Calculated properties

(0001) slab in vacuum with 10 cation layers cleaved from bulk wurtzite ZnO (space group P6_3mc), nothing adsorbed on either face / r2SCAN+rVV10 (remark: not checked against measurements; the relaxation didn't fully converge) / spacing between cation layers 7 and 8 (counted from the polarization's positive face): 2.569 Å / spacing between cation layers 8 and 9 (counted from the polarization's positive face): 2.573 Å / spacing between cation layers 9 and 10 (counted from the polarization's positive face): 2.588 Å
unsupported (011) nanosheet comprising 8 cationic layers of orthorhombic Pca21-ZrO2, polar axis along c, clean surfaces, labeled by the as-cut polarization / r2SCAN+rVV10 (remark: not checked against measurements; the film left that phase as it relaxed, and what it became depends on the search) / spacing between cation layers 7 and 8 (counted from the polarization's positive face): 1.133 Å
unsupported (101) nanosheet comprising 8 cationic layers of orthorhombic Pca21-Hf0.5Zr0.5O2, polar axis: c, ordering: alternate Hf/Zr planes, positive face: F⁻ added, negative face: O → F, count on each face: 2 per 37 Å² cell / r2SCAN+rVV10 (remark: not checked against measurements; it may have no barrier to the lower form; only metastable) / spacing between cation layers 7 and 8 (counted from the polarization's positive face): 1.596 Å
unsupported (011) nanosheet comprising 12 cationic layers of orthorhombic Pca21-HfO2, polar axis ∥ c, H2O adsorbed on both sides (3 per side per 37 Å² cell), the positive side losing 1 H⁺ per cell to the negative side / r2SCAN+rVV10 (remark: not checked against measurements) / spacing between cation layers 7 and 8 (counted from the polarization's positive face): 1.774 Å / spacing between cation layers 8 and 9 (counted from the polarization's positive face): 1.780 Å / spacing between cation layers 9 and 10 (counted from the polarization's positive face): 1.773 Å / spacing between cation layers 10 and 11 (counted from the polarization's positive face): 1.800 Å / spacing between cation layers 11 and 12 (counted from the polarization's positive face): 1.702 Å
unsupported ultrathin film of rutile-phase TiO2 (P42/mnm) consisting of 16 cation planes parallel to (001), nothing adsorbed on either face / r2SCAN+rVV10 (remark: not checked against measurements) / spacing between cation layers 7 and 8 (counted from the surface, mean of both faces): 1.260 Å / spacing between cation layers 8 and 9 (counted from the surface, mean of both faces): 1.694 Å
a free-standing (11-20) film of 10 cation layers cut from wurtzite (P63mc) GaN, with 3 HF taken up on each face per 29 Å² cell / r2SCAN+rVV10 (remark: not checked against measurements; some molecules are loosely bound and turn easily; sensitive to the arrangement of H) / spacing between cation layers 7 and 8 (counted from the face with the higher vacuum level): 1.641 Å / spacing between cation layers 8 and 9 (counted from the face with the higher vacuum level): 1.481 Å / spacing between cation layers 9 and 10 (counted from the face with the higher vacuum level): 1.874 Å
isolated slab of 8 cation layers cleaved from bulk Fm-3m fluorite CeO2 parallel to (110), with 1 adsorbed H2O per face in a 42 Å² surface unit cell / r2SCAN+rVV10 (remark: not checked against measurements; sensitive to the arrangement of H) / spacing between cation layers 7 and 8 (counted from the face with the higher vacuum level): 1.809 Å
a free-standing (210) film of 19 cation layers cut from rock salt (Fm-3m) MgO, bare / r2SCAN+rVV10 (remark: not checked against measurements) / spacing between cation layers 7 and 8 (counted from the surface, mean of both faces): 0.937 Å / spacing between cation layers 8 and 9 (counted from the surface, mean of both faces): 0.934 Å / spacing between cation layers 9 and 10 (counted from the surface, mean of both faces): 0.937 Å